Computed values

Compound; System; Method; Remark; Result
clean Cu(111); "reaction Ru(chd)(CO)3 → Ru(chd)(CO)2* + CO* (Ru(chd)(CO)3 = tricarbonyl(1,3-cyclohexadiene)ruthenium) at a full inhibitor layer of acetylacetone (enol) (bound by Hacac → C5H7O2* + ½ H2; 2.7 per nm²), 1.48 nm² surface unit cell"; r2SCAN+rVV10; "not checked against measurements; an unconfirmed saddle; the inhibitors move aside, over an unknown barrier"; "ΔE_TS (vs. separated reactants) 0.26 eV; transition-state energy relative to the adsorbed state 0.62 eV; change in transition-state energy on inhibition, inhibited minus uninhibited, most favourable site on each surface 1.31 eV"
clean Mo(110); "reaction Ta(NtBu)(NMe2)3 → Ta(NtBu)(NMe2)2* + NMe2* (Ta(NtBu)(NMe2)3 = (tert-butylimido)tris(dimethylamido)tantalum) at a full inhibitor layer of aniline (bound by aniline → C6H6N* + ½ H2; 2.6 per nm²), less one molecule per cell,, 1.54 nm² surface unit cell"; r2SCAN+rVV10; "not checked against measurements; from a constrained structure, not a true saddle"; "ΔE_TS (vs. separated reactants) -0.72 eV; change in transition-state energy on inhibition, inhibited minus uninhibited, most favourable site on each surface 3.17 eV"
Si(100)-2×1 fully covered by H–Si–Si–NH2 dimers with the same orientation along the row; "reaction Ru(tmm)(CO)3 → Ru(tmm)(CO)2* + CO (Ru(tmm)(CO)3 = tricarbonyl(trimethylenemethane)ruthenium) at a full inhibitor layer of butanethiol (bound by BuSH + NH2* → C4H9S* + NH3; 3.4 per nm²), less one molecule per cell,, 1.18 nm² surface unit cell"; r2SCAN+rVV10; "not checked against measurements; an unconfirmed saddle"; "ΔE_TS (vs. separated reactants) 1.33 eV; transition-state energy relative to the adsorbed state 1.93 eV; change in transition-state energy on inhibition, inhibited minus uninhibited, most favourable site on each surface 0.12 eV"
clean W(110); "reaction Hf(NMe2)4 → C8H23HfN4* + H* (by C-H scission; Hf(NMe2)4 = tetrakis(dimethylamido)hafnium) at a full inhibitor layer of butyltrihydroxysilane (bound by Si(nBu)(OH)3 → SiC4H11O3* + ½ H2; 5.4 per nm²), 1.48 nm² surface unit cell"; r2SCAN+rVV10; "not checked against measurements; from a constrained structure, not a true saddle; includes a rearrangement of the surface; other bonds change too; the inhibitors move aside, over an unknown barrier"; "ΔE_TS (vs. separated reactants) 7.73 eV; transition-state energy relative to the adsorbed state 8.31 eV; change in transition-state energy on inhibition, inhibited minus uninhibited, most favourable site on each surface 11.35 eV"
a-HfO2 slab with 6.7 surface OH per nm²; "reaction HfCl4 → HfCl3* + Cl* at a full inhibitor layer of 1,2,4-triazole (bound by triazole + OH* → C2H2N3* + H2O; 4.2 per nm²), less one molecule per cell,, 1.19 nm² surface unit cell"; rev-vdW-DF2//r2SCAN+rVV10; "not checked against measurements; an unconfirmed saddle; one patch of a glass that a learned potential made"; "ΔE_TS (vs. separated reactants) -0.17 eV; transition-state energy relative to the adsorbed state 1.07 eV; change in transition-state energy on inhibition, inhibited minus uninhibited, most favourable site on each surface 1.59 eV"
amorphous Al2O3 with 7.2 OH per nm²; "reaction MoCl5 → MoCl4* + Cl* at a full inhibitor layer of phenylphosphonic acid (bound by PhPO3H2 + OH* → PC6H6O3* + H2O; 3.6 per nm²), 1.11 nm² cell"; optB88-vdW//r2SCAN+rVV10; "not checked against measurements; a higher saddle may lie on the way; an unconfirmed saddle; one patch of a glass that a learned potential made; the slab has a lower form"; "ΔE_TS (vs. separated reactants) 1.91 eV; transition-state energy relative to the adsorbed state 2.94 eV; change in transition-state energy on inhibition, inhibited minus uninhibited, most favourable site on each surface 3.49 eV"
clean Ru(0001); "reaction RuO4 → RuO3* + O* at a full inhibitor layer of octylphosphonic acid (bound by OctPO3H2 → PC8H18O3* + ½ H2; 5.7 per nm²), less one molecule per cell,, 1.57 nm² surface unit cell"; rev-vdW-DF2//r2SCAN+rVV10; "not checked against measurements; a structure isn't fully relaxed; from a constrained structure, not a true saddle; other bonds change too; the reference layer relaxed to a lower form; the top may be a constrained point on the way into the layer"; "ΔE_TS (vs. separated reactants) -0.85 eV; change in transition-state energy on inhibition, inhibited minus uninhibited, most favourable site on each surface 3.69 eV"
bare Pt(111); "reaction Hf(NMe2)4 → C8H23HfN4* + H* (by C-H scission; Hf(NMe2)4 = tetrakis(dimethylamido)hafnium) at a full inhibitor layer of butylphosphonic acid (bound by BuPO3H2 → PC4H10O3* + ½ H2; 4.8 per nm²), 1.67 nm² cell"; r2SCAN+rVV10; "not checked against measurements; from a constrained structure, not a true saddle; its electronic state is in doubt; other bonds change too"; "ΔE_TS (vs. separated reactants) 4.83 eV; transition-state energy relative to the adsorbed state 6.02 eV; change in transition-state energy on inhibition, inhibited minus uninhibited, most favourable site on each surface 8.35 eV"
clean NiSi(010) facet (space group No. 62 in the Pnma setting, shortest lattice vector b); "reaction [C4H9S]* + Hf(NMe2)4 → NMe2* + [C4H9S]Hf(NMe2)3 (Hf(NMe2)4 = tetrakis(dimethylamido)hafnium) at a full inhibitor layer of butanethiol (bound by BuSH → C4H9S* + H*; 4.4 per nm²), less one molecule per cell,, 1.13 nm² surface unit cell"; r2SCAN+rVV10; "not checked against measurements; from a constrained structure, not a true saddle; the reference layer relaxed to a lower form; the slab has a lower form"; ΔE_TS (vs. separated reactants) 1.15 eV
hydroxylated m-ZrO2(-111), bridging OH coverage 4.5 nm⁻²; "reaction O-H* + Zr(NMe2)4 → O-Zr(NMe2)3* + HNMe2 (Zr(NMe2)4 = tetrakis(dimethylamido)zirconium) at a full inhibitor layer of aniline (bound by aniline + OH* → C6H6N* + H2O; 2.3 per nm²), less one molecule per cell,, 1.33 nm² surface unit cell"; r2SCAN+rVV10; "not checked against measurements; other bonds change too"; "ΔE_TS (vs. separated reactants) -2.12 eV; transition-state energy relative to the adsorbed state 0.02 eV; change in transition-state energy on inhibition, inhibited minus uninhibited, most favourable site on each surface 0.46 eV; reaction energy to the adsorbed products, relative to the separated reactants -2.27 eV; reaction energy from the separated reactants to the separated products -2.34 eV"
TiN (100), bare; "reaction Mo(CO)6 → Mo(CO)5* + CO* at a full inhibitor layer of 1-hexyne (bound by BuCCH → C6H9* + ½ H2; 5.6 per nm²), less one molecule per cell,, 1.78 nm² surface unit cell"; optB88-vdW//r2SCAN+rVV10; "not checked against measurements; from a constrained structure, not a true saddle"; "ΔE_TS (vs. separated reactants) 0.68 eV; transition-state energy relative to the adsorbed state 1.47 eV; change in transition-state energy on inhibition, inhibited minus uninhibited, most favourable site on each surface 1.50 eV"
Cu2O(100) with 5.6 bridging OH/nm² (model of native copper oxide); "reaction O-H* + HfCl4 → O-HfCl3* + HCl at a full inhibitor layer of acetylacetone (enol) (bound by Hacac + OH* → C5H7O2* + H2O; 2.8 per nm²), less one molecule per cell,, 1.43 nm² surface unit cell"; rev-vdW-DF2//r2SCAN+rVV10; "not checked against measurements; the inhibitors move aside, over an unknown barrier"; "ΔE_TS (vs. separated reactants) -0.46 eV; transition-state energy relative to the adsorbed state 1.08 eV; change in transition-state energy on inhibition, inhibited minus uninhibited, most favourable site on each surface 0.06 eV; reaction energy to the adsorbed products, relative to the separated reactants -0.67 eV; reaction energy from the separated reactants to the separated products -0.58 eV"